First-principles data

Cs2GaScSe4 (space group No. 70) | r²SCAN+rVV10 | nearest-neighbour Ga–Se distance: 2.43 Å | nearest-neighbour Sc–Se distance: 2.54 Å | nearest-neighbour Cs–Se distance: 3.71 Å
AsAu2BiCs4 (space group No. 38) | r²SCAN+rVV10 | nearest-neighbour Au–As distance: 2.49 Å | nearest-neighbour Au–Bi distance: 2.75 Å | nearest-neighbour Cs–Au distance: 3.61 Å | nearest-neighbour Cs–As distance: 3.72 Å